Calculated properties

Compound & Space group & Theory & Unit-cell edge length a [angstrom] & Unit cell dimension c [angstrom] & Crystal density [g/cc] & Mean nearest-neighbour distance [angstrom] \\
\hline
VAgBeO$_{4}$ & I$\bar{4}$ & r2SCAN & 4.881 & 7.596 & 4.254 & 1.744 \\
Al$_{2}$Mo$_{5}$W & P$\bar{4}$m2 & r2SCAN & 4.939 & 4.974 & 9.820 & 2.545 \\